Calculated properties

compound	case	method	Wiberg bond order from Bi to the ligand's phosphoryl O	lowest Wiberg bond order from Bi to water	highest Wiberg bond order from Bi to water
aqueous [Bi(C2H6O7P2)(H2O)6]⁺	dodecahedral, singlet, ligand bound by 2 phosphoryl O, protonated at alcohol O and phosphoryl O ×2; ligand, in any protonation state: 1-hydroxyethane-1,1-diphosphonate	ωB97M-V/SMD//B3LYP-D4 with no outer waters	0.36	0.17	0.24